Formula & System & Functional & Remark & Mean distance moved by the anions relative to the cations [Å] & Average effective charge carried by an anion during switching [e] \\
\hline
Er-doped polar orthorhombic HfO2 (Pca2₁) with Er on 6.25% of cation sites and charge-compensating vacancies on 1.56% of O sites & (111)-oriented film at +2% epitaxial strain, biaxial, one Hf30Er2O63 special quasirandom structure, uniform switching through the t-phase & r2SCAN+rVV10 & the tetragonal structure is distorted & 0.495 & -1.93 \\